DFT results

Compound	Symmetry	Case	Functional	Remark	Result
tetragonal ZrHfCN	I-4m2, No. 119	-	GAM	-	density of states N(E) averaged over approximately E_F ± 0.4 eV 0.242 states/eV per atom
tetragonal Al5PtMg	P4/mmm, No. 123	Al_Mg^{0} center, 28-atom simulation cell	DFT-HSE06	-	density of states N(E) averaged over approximately E_F ± 0.4 eV 0.289 states/eV per atom
KU2Se6	Immm	-	DFT-PBEsol	-	density of states N(E) averaged over approximately E_F ± 0.4 eV 1.291 states/eV per atom; spin polarization near the Fermi level 87.17 %; max. atomic spin moment m_s 1.696 μ_B
hexagonal Cu3SrGe2	P6_3/mmc, No. 194	Li_Cu center (7-fold site), 1 in every 18 substituted	HISS	-	density of states N(E) averaged over approximately E_F ± 0.4 eV 0.320 states/eV per atom
triclinic Cu7Au3	P-1, No. 2	Cu_Au^{0} center (next to 2 Au and 10 Cu), 30-atom simulation cell	DFT-PBEsol	-	density of states N(E) averaged over approximately E_F ± 0.4 eV 0.294 states/eV per atom
tetragonal Ta2Se	P4/nmm, No. 129	As_Ta center (14-fold site), 1 in every 16 substituted	MS-PBEl	-	density of states N(E) averaged over approximately E_F ± 0.4 eV 0.568 states/eV per atom
Nb3Au2	I4/mmm	Bi substituting for Nb (next to 5 Au and 9 Nb), 1 in 15	DFT-PBEsol	-	density of states N(E) averaged over approximately E_F ± 0.4 eV 0.671 states/eV per atom
Heusler InAu2Zr	-	-	DFT (LDA)	-	density of states N(E) averaged over approximately E_F ± 0.4 eV 0.384 states/eV per atom
trigonal Al2W3Ti3C4	P3m1, No. 156	-	DFT-HSE06	-	density of states N(E) averaged over approximately E_F ± 0.4 eV 0.362 states/eV per atom
trigonal Al3Cu2	P-3m1, No. 164	Be_Al center (6-fold site), 1 in every 18 substituted	DFT-r2SCAN	-	density of states N(E) averaged over approximately E_F ± 0.4 eV 0.232 states/eV per atom
orthorhombic Ti2Zr2HfN5	Immm, No. 71	Ti_Zr^{0} center, 50-atom simulation cell	AM05	-	density of states N(E) averaged over approximately E_F ± 0.4 eV 0.406 states/eV per atom
TaSnSe2	P63/mmc	-	r2SCAN-L	doubtful	density of states N(E) averaged over approximately E_F ± 0.4 eV 0.419 states/eV per atom
orthorhombic Bi3Pd4SrBa2	C222, No. 21	-	rev-vdW-DF2	-	density of states N(E) averaged over approximately E_F ± 0.4 eV 0.502 states/eV per atom
rock salt scandium monoselenide	Fm-3m, No. 225	B_Se center, 1 in every 16 substituted	SOGGA11	-	density of states N(E) averaged over approximately E_F ± 0.4 eV 0.590 states/eV per atom
orthorhombic Al4TaTi	Cmcm, No. 63	-	TM	-	density of states N(E) averaged over approximately E_F ± 0.4 eV 0.436 states/eV per atom
rhombohedral Al7Au2Y3	R-3m, No. 166	Li_Au center, 16.7% Li doping	DFT-PBEsol	-	density of states N(E) averaged over approximately E_F ± 0.4 eV 0.375 states/eV per atom
Ti6C5F	C2/m	-	DFT-PBEsol	-	density of states N(E) averaged over approximately E_F ± 0.4 eV 0.316 states/eV per atom
trigonal ZrHf2C2N	P3m1, No. 156	-	DFT-PBEsol	-	density of states N(E) averaged over approximately E_F ± 0.4 eV 0.172 states/eV per atom
TaNi9Si2	P4/mmm	neutral Ta vacancy, 48-atom cell	DFT-PBEsol	-	density of states N(E) averaged over approximately E_F ± 0.4 eV 0.690 states/eV per atom
tetragonal SnAu2Y2	P4_2/mnm, No. 136	-	DFT-HSE06	-	density of states N(E) averaged over approximately E_F ± 0.4 eV 0.358 states/eV per atom
YAu5	F-43m	neutral Au vacancy (6-fold site), 24-atom cell	DFT-HSE06	-	density of states N(E) averaged over approximately E_F ± 0.4 eV 0.387 states/eV per atom
PdAuIn4	P4/mmm	neutral Au-on-Pd antisite, 24-atom cell	r2SCAN+D3(BJ)-ATM	-	density of states N(E) averaged over approximately E_F ± 0.4 eV 0.332 states/eV per atom
Co4AsSb3	Pmm2	neutral As interstitial, 32-atom cell	DFT-r2SCAN	doubtful: a label or description may not fit the structure that was computed	density of states N(E) averaged over approximately E_F ± 0.4 eV 0.617 states/eV per atom
NiAs-type SnPt	-	Ir_Pt center, 1 in every 16 substituted	OFR2	doubtful	density of states N(E) averaged over approximately E_F ± 0.4 eV 0.345 states/eV per atom
monoclinic Al7Ni5Ca	C2, No. 5	-	DFT-PBEsol	-	density of states N(E) averaged over approximately E_F ± 0.4 eV 0.482 states/eV per atom
tetragonal Cu2La4O	I4/mmm, No. 139	Vac_La^{0} center (next to 1 Cu and 1 O), 35-atom simulation cell	DFT-HSE06	-	density of states N(E) averaged over approximately E_F ± 0.4 eV 0.686 states/eV per atom
cubic AgPdY2	Fm-3m, No. 225	Pb_Ag center, 12.5% Pb doping	r2SCAN+rVV10	-	density of states N(E) averaged over approximately E_F ± 0.4 eV 0.611 states/eV per atom
tetragonal Zr6HfN7	I4/mmm, No. 139	O_N center (site 2 of 4), 7.14% O doping	HLE17	-	density of states N(E) averaged over approximately E_F ± 0.4 eV 0.369 states/eV per atom
tetragonal Sc2Te	I4/mmm, No. 139	Sc_Te^{0} center, 30-atom simulation cell	r2SCAN+D3(BJ)-ATM+SOC	-	density of states N(E) averaged over approximately E_F ± 0.4 eV 0.931 states/eV per atom
CsCl-type nickel monoaluminide	-	Co_Al center, 1 in every 16 substituted	DFT-PBEsol	-	density of states N(E) averaged over approximately E_F ± 0.4 eV 0.550 states/eV per atom; spin polarization near the Fermi level -12.07 %; total spin moment m_s of the cell 0.783 μ_B; max. atomic spin moment m_s 0.944 μ_B
cubic SnCo	Pm-3m, No. 221	-	OFR2	-	density of states N(E) averaged over approximately E_F ± 0.4 eV 0.723 states/eV per atom; spin polarization near the Fermi level -50.55 %; max. atomic spin moment m_s 0.863 μ_B
tetragonal Ni14MoNb	P4/mmm, No. 123	Co_Ni center (site 2 of 5), 1 in every 28 substituted	MS1	-	density of states N(E) averaged over approximately E_F ± 0.4 eV 0.687 states/eV per atom; spin polarization near the Fermi level -37.09 %; total spin moment m_s of the cell 10.17 μ_B; max. atomic spin moment m_s 2.146 μ_B